Computed values

compound & symmetry & functional & remark & calculated min. direct gap [eV] \\
\hline
MgCdS$_2$ & P3m1, no. 156 & RS-DDH & - & 3.363 \\
BiP$_3$S$_2$Te$_4$ & R3m, no. 160 & r2SCAN+D3(BJ) & doubtful: the gap is so narrow that the bands may be crossed or inverted & 0.145 \\